Simulation summary

Q: What does HSE06 give for MnNi5 (Cmmm) (+3.38% shear strain between [100] and [010])?
A: The calculated energy gap is 0.00 eV.

Q: What does HSE06 give for HfVSi2O7 (C2, #5)?
A: The calculated energy gap is 3.39 eV.